First-principles data

Calculations on YScCu (space group I4mm) (same cell size and shape as YScAg) with LAK yield a density of states within about 0.2 eV of the Fermi level of 0.906 states/eV per atom, a mean Fermi velocity of 2.755 10⁵ m/s and a largest spin moment on one atom of 0.000 μB.
Calculations on EuSrSb$_2$As$_2$ (space group Pm) with r²SCAN yield a density of states within about 0.2 eV of the Fermi level of 0.565 states/eV per atom and a largest spin moment on one atom of 6.445 μB.